Computed values

The complex formed by La substituting for Al and Cl substituting for O (La_Al–Cl_O) in α-alumina (charge 0, spin 1/2, about C1 symmetry, nucleus: Al with 6 O at 1.80 to 2.03 Å, 4.9 Å from the atom with the most spin) was studied in PBEsol on HSE06 geometries (remark: this charge is never the stable one; the isotropic part lacks core polarization), where its ²⁷Al Fermi contact coupling A_iso equals 58.0 MHz and its b(²⁷Al) = (A∥ − A_iso)/2 equals 0.82 MHz.
Within PBEsol on HSE06 geometries, the complex formed by the N vacancy and S substituting for N (V_N–S_N) in AlN (aluminum nitride) (charge -1, spin 1/2, about C1 symmetry, nucleus: Al with 4 N at 1.86 to 1.90 Å, 6.07 Å from the atom with the most spin) (remark: the isotropic part lacks core polarization) is found to have a ²⁷Al Fermi contact coupling A_iso of 26.7 MHz and a b(²⁷Al) = (A∥ − A_iso)/2 of 1.66 MHz.